With PET-OMat-S (machine-learned potential), we obtain for C2GaMo3 [P63/mmc] (remark: without LO-TO splitting) a highest zone-center phonon of 603 cm-1.
With MACE-MPA-0 (machine-learned potential), we obtain for CeNiAlGa3 [Cmcm] (remark: without LO-TO splitting) a highest zone-center phonon of 331 cm-1.
With MACE-MPA-0 (machine-learned potential), we obtain for Cd4S3Se3Sn2 [Cm] (remark: without LO-TO splitting) a highest zone-center phonon of 204 cm-1.
Calculations on AsLa3S3 [P21/m] with DFT-r2SCAN (remark: without LO-TO splitting) yield a highest zone-center phonon of 319 cm-1.